Simulation summary

LDA run on cadmium zinc telluride CdZnTe₂ in P3m1, No. 156, (11-20)-oriented surface, 8.8 Å film finished: E_vac − E_VBM = 5.60 eV